According to HSE06 on r2SCAN geometries, an O atom (bonded to 2 In and 2 Ga; 2.75 Å from the defect) at an O vacancy holding two H (charge +2; as one H on metal and a hydroxyl; the missing O was bonded to 3 In and 1 Zn; nearest metals In at 2.0 Å, In at 2.3 Å, In at 2.4 Å, Zn at 2.4 Å and Zn at 3.0 Å) in amorphous InGaZnO4 (a-InGaZnO4) (remark: such values missed their lab check; a learned potential made the glass) has a quadrupole coupling C_Q of ¹⁷O of 1.93 MHz.